DFT results

Task: estimate the r2SCAN+rVV10 result for the etch step *Hf + *OH + HF(g) + NH3(g) → *Hf-F + H2O(g) + NH3(g) (HF turning OH into H2O, with NH3 as the proton's relay) on hydroxylated monoclinic HfO2(-111), with 2.3 terminal OH and 2.3 bridging OH per nm² (1.31 nm² cell).
Answer: Hf-F distance of the newly formed bond in the product 1.94 Å